Calculated properties

compound & symmetry & functional & Bader partial charge averaged over Ta sites [e] & Bader partial charge averaged over Mn sites [e] & Bader partial charge averaged over Pt sites [e] \\
\hline
TaMnPt$_2$ intermetallic & P4/mmm & r2SCAN & 1.42 & 0.60 & -1.01 \\